According to RPBE, the exchange of a solute Re atom with a neighboring Ru vacancy in Ru [P6<sub>3</sub>/mmc] (jump vector (0.33, 0.67, 0.5) in fractional coordinates, jump length 2.64 Å) (remark: not checked against measurements) has a saddle-point energy relative to the initial state of 2.21 eV. At the ωB97M-V//ωB97X-D3(BJ) level, ion-pair production of O⁻ and the loosely bound complex [ClO<sub>2</sub>F]⁺ from ClO<sub>3</sub>F by electron impact in the gas phase (remark: not checked against measurements) shows a thermodynamic energy threshold E<sub>thr</sub> at 0 K of 13.19 eV. According to HSE06 on r2SCAN geometries, a Ga atom (bonded to 4 O; 3.10 Å from the defect) at an O vacancy (charge 0; the missing O was bonded to 1 In, 1 Ga and 1 Zn; nearest metals In at 1.7 Å, Zn at 2.0 Å, Ga at 2.1 Å, Zn at 2.8 Å and Ga at 3.1 Å) in InGaZnO<sub>4</sub> quenched into the amorphous state at 3 K ps⁻¹ (remark: such values missed their lab check; a learned potential made the glass; it may ionize in a larger cell) has a NQCC C_Q for Ga-71 of 33.1 MHz. At the r2SCAN level, Ce on Si's site in Si2ON2 [Cmc21] (remark: this charge state isn't settled) shows a Bader charge on Ce for defect charge state q = -2 of 1.82 e. According to PBEsol ΔSCF on r2SCAN+rVV10 geometries, a surface Ti atom (bonded to 5 N, and to C of the adsorbate; level with the adsorbate-free surface's top heavy atom; one of 2 alike) beside intact adsorbed thiophene on clean TiN(100) slab (surface coverage 0.86 nm⁻²) (remark: its lab check passed, but had no case like this) has a titanium 2p3/2 core-electron binding energy shift (ΔCEBE) from the same level in the substrate of 0.17 eV. At the B2GP-PLYP-D3(BJ)//ωB97X-D3(BJ) level, the gas-phase electron-impact dissociative ionization e + GaCl(AsH<sub>3</sub>) → GaCl⁺ + AsH<sub>3</sub> + 2e (remark: not checked against measurements) shows a thermodynamic energy threshold E<sub>thr</sub> at 0 K of 10.00 eV. At the ωB97M-V//ωB97X-D3(BJ) level, the gas-phase dissociation SeHMe⁺ → SeH⁺ + CH3 (remark: not checked against measurements) shows an energy of dissociation at 0 K of 3.51 eV. According to ωB97X-D3(BJ), the gas-phase ligand exchange Ir(acac)(cod) + SiH2Cl2 → Ir(cod)Cl + SiH2ClOC(CH3)(CHC(CH3)(O)) (acac: acetylacetonate, cod: 1,5-cyclooctadiene) has a new Ir–Cl bond length in the first product of 2.29 Å, a Mayer bond order of the new Ir-Cl bond in the first product of 0.84, a Hirshfeld charge q(Ir) in the first product of 0.24 e, a r(Si–O) for the bond formed in the second product of 1.72 Å, a MBO of the newly formed Si–O bond in product 2 of 1.38 and a Hirshfeld charge at the Si center of the second product of 0.35 e. According to ωB97M-V//ωB97X-D3(BJ), the gas-phase reaction MoH2Cp2 + Si(NH2)3 → MoHCp2 + SiH(NH2)3 (second reactant: a molecular model of a K centre, which is a threefold Si with an unpaired electron; surface modeled: silicon nitride) (remark: not checked against measurements) has a ΔH<sub>r</sub>(T = 298 K) of -127.4 kJ/mol, a ΔG of reaction at 100 °C and 1 bar of -127.8 kJ/mol, a ΔG of reaction at 200 °C and 1 bar of -127.8 kJ/mol, a ΔG of reaction at 300 °C and 1 bar of -127.7 kJ/mol and a ΔG of reaction at 400 °C and 1 bar of -127.7 kJ/mol. At the RPBE//rev-vdW-DF2 level, Al(N(CH3)2)2(acac) adsorbed on Al-terminated RuAl(100) (acac: acetylacetonate) (remark: the same calculation in rev-vdW-DF2 missed its lab check on binding energies) shows a harmonic ΔG<sub>ads</sub> at 200 °C, 10 Pa of 0.60 eV, a harmonic ΔG<sub>ads</sub> at 300 °C, 10 Pa of 0.96 eV and a harmonic ΔG<sub>ads</sub> at 400 °C, 10 Pa of 1.32 eV. According to rev-vdW-DF2, CH3OH adsorbed on Ni/Si-terminated NiSi(010) (axes b < a < c) (remark: this method missed its lab check) has an adsorption energy, with more negative values meaning stronger binding of -0.86 eV and a ΔE<sub>form</sub> with CH<sub>4</sub>, H<sub>2</sub>O and H<sub>2</sub> gases as the energy reference of 0.31 eV. At the r2SCAN with HSE06 band edges level, an Ar interstitial defect in zircon (ZrSiO<sub>4</sub>) (under the most favourable growth conditions for the dopant, Δμ_Ar = 0 eV relative to the elemental phase) (remark: a lower state may be missing; not checked against measurements) shows a formation energy in the +1 charge state with the Fermi level at the valence band maximum of 6.24 eV, a formation energy in the 0 charge state with the Fermi level at the valence band maximum of 7.51 eV and a defect formation enthalpy with the Fermi energy at midgap of 7.51 eV. According to optB88-vdW//rev-vdW-DF2, the Al(C<sub>2</sub>H<sub>5</sub>)I<sub>2</sub>* → AlI<sub>2</sub>* + C<sub>2</sub>H<sub>5</sub>* step on the Al-terminated (110) facet of γ-TiAl (remark: this method puts whole depositions too far uphill) has a Δ<sub>r</sub>E for separately adsorbed species of 0.15 eV. At the ωB97M-V/SMD//B3LYP-D4 with no outer waters level, the aqueous conversion of [TeO2(HO2)(OH)3]²⁻ (octahedral, singlet, ligand bound by 1 O, protonated at O) to [TeO3(HO2)(OH)]²⁻ (trigonal bipyramidal, singlet, ligand bound by 1 O, protonated at O) (balanced by liquid water; ligand, in any protonation state: peroxide) (remark: not checked against measurements) shows a standard-state Gibbs free energy change (25 °C) of 10.7 kJ/mol. At the LAK on r2SCAN geometries level, an In atom (bonded to 5 O; 3.91 Å from the defect) at an O vacancy (charge +2; the missing O was bonded to 1 In, 1 Ga and 1 Zn; nearest metals Ga at 2.1 Å, Zn at 2.1 Å, In at 2.3 Å, In at 3.7 Å and In at 3.8 Å) in amorphous oxide with a metal composition of In:Ga:Zn = 2:1:1 (remark: such values missed their lab check, which had only other elements; a learned potential made the glass) shows a ¹¹⁵In NQCC (C_Q) of -271 MHz. According to rev-vdW-DF2//r2SCAN+rVV10, the reaction H* + H* → H2(g) (recombinative desorption) at neighbouring atoms of two dimers in one row (Si-H and Si-H) on H-covered Si(001)-2×1, with one Sn atom as the first atom's partner in its dimer (2.36 nm² cell) (remark: r2SCAN+rVV10 missed its lab check on barriers) has an activation energy E<sub>a</sub> of 2.09 eV, a backward barrier from the adsorbed products of -0.08 eV and an overall kinetic barrier for reaction and desorption (largest cumulative climb between any state and a later one) of 2.24 eV. At the PBEsol level, randomly placed Al atoms on Rh sites in Rh [Fm-3m] (5.8 per 100 lattice sites) shows a d<sub>min</sub>(Al–Al) of 2.80 Å, a minimum interatomic distance r<sub>min</sub> for Al-Rh pairs of 2.59 Å and a d<sub>min</sub>(Rh–Rh) of 2.62 Å. According to r2SCAN+rVV10 on r2SCAN geometries, the recoil ejection of SiF3 from the surface of initially clean asymmetric-dimer Si(100)-p(2×2) with HF added to a coverage of 6.8 × 10¹⁴ cm⁻² (outward momentum normal to the surface imparted to the entire SiF<sub>3</sub> moiety, attached via 1 Si–Si bond with its Si lying 1.17 Å beneath the topmost atom, 1.18 nm² simulation cell, 0 K) (remark: the same calculation in r2SCAN missed its lab check on differences between elements' cohesive energies) has a single-point removal energy of neutral SiF<sub>3</sub> with no geometry optimization of 3.26 eV. At the r2SCAN-D4/SMD//B3LYP-D4 level, attack by HF(aq) on the SiON model cluster Si(OSiH<sub>3</sub>)<sub>2</sub>(NH<sub>2</sub>)-NHSiH<sub>3</sub> with rupture of the Si–N bond (3 additional explicit water molecules, 1 M etchant, associative mechanism) (remark: this method missed its lab check; the change with temperature is unreliable; probably overstates the barrier, as another protonated group would leave first; ωB97M-V's Si-N barriers are far below those from measured etch rates) shows a base-10 logarithm of the per-bond Eyring rate in s⁻¹ at 80 °C and an etchant concentration of 1 mol L⁻¹ of 6.6. According to RPBE, the Ru monomer on Co(0001) with a quarter of the first-layer atoms replaced by Ge (remark: functionals disagree on its spin; the added element's arrangement is assumed) has a nearest-neighbour distance to Co at the preferred adsorption site of 2.39 Å, a Δz from the clean surface's topmost atom, at the most stable binding site of 1.57 Å, a Bader charge at the lowest-energy site of -0.05 e and an absolute value of the Hirshfeld-projected spin moment on the adatom, most stable site of 2.30 μ_B. According to r2SCAN molecular dynamics, the recoil ejection of N from the surface of rearranged form of bare β-Si3N4(0001) (T = 0 K, cell area A = 1.50 nm², E<sub>recoil</sub> = 11.79 eV, outward and ⊥ surface, N bound to 3 substrate Si atoms, height −0.46 Å relative to the topmost atom, single trajectory) has a change in potential energy ΔU at t = 67.49 fs of 10.09 eV. According to LAK on r2SCAN geometries, a Ga atom (with a share of the trapped electrons; neighbours O at 1.92, 1.94 and 2.04 Å; nearest metal In at 2.76 Å; 1.43 Å from the defect) at an O vacancy holding one H (charge -1; as H on metal; the missing O was bonded to 3 In and 1 Ga; nearest metals Ga at 1.4 Å, In at 2.0 Å, In at 2.5 Å, In at 3.6 Å and Ga at 3.9 Å) in amorphous oxide with a metal composition of In:Ga:Zn = 3:1:1 (remark: such values missed their lab check; a learned potential made the glass; metals trap two of the electrons, and in HSE06 such forms are almost never as stable as charge +1; the sign means little, as η is near 1) has a NQCC C_Q for Ga-71 of 24.6 MHz and an electric-field-gradient (EFG) asymmetry η of 0.93. According to RPBE//rev-vdW-DF2, N<sub>2</sub>* → 2 N* on Mo(111) has a forward activation barrier from the adsorbed reactant of 0.18 eV and an E<sub>TS</sub> relative to the gas-phase reactant of -0.25 eV. According to HSE06, interstitial O paired with Sn at the Si position in α-quartz SiO<sub>2</sub> (charge +1, spin 1/2, about C1 symmetry, nucleus: O with 1 O at 1.32 Å and 1 Si at 1.74 Å, 1.32 Å from the atom with the most spin) has a net p-electron spin within the atom's projector augmented-wave sphere of 0.327 electrons.